{"compound": "InGaZnO4 (amorphous, quench rate = 270 K/ps)", "system": "O atom (neighbours Zn at 1.93 Å (which has 4 O), Zn at 1.99 Å (5 O), Zn at 2.03 Å (6 O), In at 2.09 Å (5 O)), no defects, quench #7, broadening = 1 eV, energy calibrated to expt. ZnO peak", "method": "LAK with a full core hole on r²SCAN geometries", "remark": "not checked against measurements; a learned potential made the glass", "O K-edge absorption cross section at the 1st of 3 peaks [Mb]": 1.06, "O K-edge absorption cross section at the 2nd of 3 peaks [Mb]": 0.77, "O K-edge NEXAFS cross section at the 3rd of 3 maxima [Mb]": 0.70}
{"compound": "amorphous In-Ga-Zn oxide (In:Ga:Zn = 2:1:3)", "system": "O atom (neighbours Zn at 1.83 Å (which has 4 O), Zn at 1.87 Å (4 O), In at 2.08 Å (5 O)), defect-free, quenched sample 7, 1 eV broadening, energy scale calibrated to ZnO's measured peak", "method": "r²SCAN with a full core hole", "remark": "not checked against measurements; a learned potential made the glass", "O K-edge absorption cross section at the 1st of 4 peaks [Mb]": 0.84, "O K-edge absorption cross section at the 2nd of 4 peaks [Mb]": 0.86, "O K-edge NEXAFS cross section at the 3rd of 4 maxima [Mb]": 0.59, "absolute height of the 4th of 4 oxygen K-edge XAS peaks [Mb]": 0.47}
{"compound": "amorphous multicomponent oxide with In, Ga and Zn cations in a mole ratio of 1:1:2", "system": "O atom (neighbours Zn at 1.89 Å (which has 4 O), Zn at 1.96 Å (4 O), In at 2.14 Å (5 O); 2.31 Å from the defect) at an O vacancy (charge +2; the missing O was bonded to 2 In and 2 Zn; nearest metals Zn at 2.3 Å, In at 2.3 Å, In at 2.3 Å, Zn at 2.8 Å and Zn at 3.2 Å), broadened by 1 eV, energy scale aligned to the experimental peak of ZnO", "method": "r²SCAN with half a core hole", "remark": "not checked against measurements; a learned potential made the glass", "O K-edge absorption cross section at the 1st of 6 peaks [Mb]": 1.03, "O K-edge absorption cross section at the 2nd of 6 peaks [Mb]": 0.95, "O K-edge NEXAFS cross section at the 3rd of 6 maxima [Mb]": 0.84, "absolute height of the 4th of 6 oxygen K-edge XAS peaks [Mb]": 0.59, "absolute height of the 5th of 6 oxygen K-edge XAS peaks [Mb]": 0.62, "absolute height of the 6th of 6 oxygen K-edge XAS peaks [Mb]": 0.55}
{"compound": "non-crystalline In-Ga oxide of metal composition In:Ga = 2:1", "system": "O atom (neighbours In at 2.12 Å (which has 5 O), In at 2.20 Å (6 O), In at 2.31 Å (6 O), In at 2.33 Å (5 O)), no defects, quench #1, broadening = 1 eV, energy calibrated to expt. ZnO peak", "method": "r²SCAN with a full core hole", "remark": "not checked against measurements; a learned potential made the glass", "O K-edge absorption cross section at the 1st of 3 peaks [Mb]": 1.36, "O K-edge absorption cross section at the 2nd of 3 peaks [Mb]": 0.98, "O K-edge NEXAFS cross section at the 3rd of 3 maxima [Mb]": 0.45}
{"compound": "non-crystalline In-Zn oxide of metal composition In:Zn = 1:2", "system": "O atom (of a hydroxyl; neighbours In at 2.22 Å (which has 6 O), In at 2.26 Å (6 O), Zn at 2.29 Å (5 O); H at 0.973 Å; 0.97 Å from the defect) at interstitial H (charge +1; as a hydroxyl; nearest metals Zn at 2.3 Å, Zn at 2.5 Å, In at 2.7 Å, In at 2.7 Å and In at 2.7 Å), broadened by 1 eV, energy scale aligned to the experimental peak of ZnO", "method": "r²SCAN with half a core hole", "remark": "not checked against measurements; a learned potential made the glass", "O K-edge absorption cross section at the 1st of 4 peaks [Mb]": 1.03, "O K-edge absorption cross section at the 2nd of 4 peaks [Mb]": 1.00, "O K-edge NEXAFS cross section at the 3rd of 4 maxima [Mb]": 0.88, "absolute height of the 4th of 4 oxygen K-edge XAS peaks [Mb]": 0.56}
{"compound": "non-crystalline Ga-Zn oxide of metal composition Ga:Zn = 5:1", "system": "O atom (neighbours Ga at 1.78 Å (which has 4 O), Ga at 1.87 Å (5 O), Ga at 2.09 Å (6 O)), no defects, quench #7, broadening = 1 eV, energy calibrated to expt. ZnO peak", "method": "r²SCAN with half a core hole", "remark": "not checked against measurements; a learned potential made the glass", "O K-edge absorption cross section at the 1st of 2 peaks [Mb]": 1.04, "O K-edge absorption cross section at the 2nd of 2 peaks [Mb]": 1.01}
{"compound": "non-crystalline Ga-Zn oxide of metal composition Ga:Zn = 1:2", "system": "mean spectrum of 8 random O atoms, no defects, quench #2, broadening = 1 eV, energy calibrated to expt. ZnO peak", "method": "r²SCAN with a full core hole", "remark": "not checked against measurements; a learned potential made the glass", "O K-edge XAS cross section at the maximum of the sole peak [Mb]": 1.13}
{"compound": "non-crystalline In-Zn oxide of metal composition In:Zn = 1:1", "system": "O atom (neighbours Zn at 2.02 Å (which has 4 O), In at 2.12 Å (5 O), In at 2.16 Å (5 O), Zn at 2.26 Å (4 O); 1.61 Å from the defect) at an O vacancy (charge +2; the missing O was bonded to 2 In and 2 Zn; nearest metals Zn at 2.1 Å, Zn at 2.2 Å, In at 2.3 Å, In at 2.8 Å and In at 3.3 Å), broadened by 1 eV, energy scale aligned to the experimental peak of ZnO", "method": "r²SCAN with a full core hole", "remark": "not checked against measurements; a learned potential made the glass", "O K-edge absorption cross section at the 1st of 3 peaks [Mb]": 1.02, "O K-edge absorption cross section at the 2nd of 3 peaks [Mb]": 0.95, "O K-edge NEXAFS cross section at the 3rd of 3 maxima [Mb]": 0.51}
{"compound": "non-crystalline Ga-Zn oxide of metal composition Ga:Zn = 1:5", "system": "O atom (neighbours Zn at 1.96 Å (which has 4 O), Zn at 1.97 Å (4 O), Zn at 2.02 Å (4 O), Zn at 2.07 Å (4 O)), no defects, quench #4, broadening = 1 eV, energy calibrated to expt. ZnO peak", "method": "r²SCAN with half a core hole", "remark": "not checked against measurements; a learned potential made the glass", "O K-edge absorption cross section at the 1st of 3 peaks [Mb]": 1.15, "O K-edge absorption cross section at the 2nd of 3 peaks [Mb]": 1.24, "O K-edge NEXAFS cross section at the 3rd of 3 maxima [Mb]": 0.52}
{"compound": "amorphous multicomponent oxide with In, Ga and Zn cations in a mole ratio of 1:3:2", "system": "O atom (neighbours Ga at 1.85 Å (which has 4 O), Zn at 1.93 Å (4 O), In at 2.12 Å (4 O); 2.63 Å from the defect) at an O vacancy (charge +2; the missing O was bonded to 2 Ga; nearest metals Ga at 1.6 Å, Ga at 2.7 Å, Zn at 2.8 Å, Ga at 3.1 Å and In at 3.5 Å), broadened by 1 eV, energy scale aligned to the experimental peak of ZnO", "method": "r²SCAN with half a core hole", "remark": "not checked against measurements; a learned potential made the glass; includes a lasting rearrangement of the glass", "O K-edge absorption cross section at the 1st of 3 peaks [Mb]": 1.03, "O K-edge absorption cross section at the 2nd of 3 peaks [Mb]": 0.91, "O K-edge NEXAFS cross section at the 3rd of 3 maxima [Mb]": 0.54}
{"compound": "amorphous Ga-Zn oxide (Ga:Zn = 2:1)", "system": "O atom (neighbours Ga at 1.81 Å (which has 4 O), Zn at 1.90 Å (4 O), Zn at 1.90 Å (4 O); 3.13 Å from the defect) at an O vacancy (charge +2; the missing O was bonded to 2 Ga and 2 Zn; nearest metals Ga at 2.1 Å, Zn at 2.2 Å, Ga at 2.4 Å, Ga at 3.5 Å and Zn at 3.5 Å), 1 eV broadening, energy scale calibrated to ZnO's measured peak", "method": "r²SCAN with a full core hole", "remark": "not checked against measurements; a learned potential made the glass; includes a lasting rearrangement of the glass", "O K-edge XAS cross section at the maximum of the sole peak [Mb]": 1.30}
{"compound": "non-crystalline In-Zn oxide of metal composition In:Zn = 5:1", "system": "O atom (neighbours In at 2.14 Å (which has 6 O), In at 2.15 Å (5 O), In at 2.15 Å (6 O), In at 2.17 Å (6 O)), quenched structure 7 without defects, reorganized into a lower-energy form, spectrum broadened by 1 eV, energy scale aligned using the measured ZnO peak", "method": "r²SCAN with half a core hole", "remark": "not checked against measurements; a learned potential made the glass", "O K-edge absorption cross section at the 1st of 4 peaks [Mb]": 1.09, "O K-edge absorption cross section at the 2nd of 4 peaks [Mb]": 0.70, "O K-edge NEXAFS cross section at the 3rd of 4 maxima [Mb]": 0.95, "absolute height of the 4th of 4 oxygen K-edge XAS peaks [Mb]": 0.56}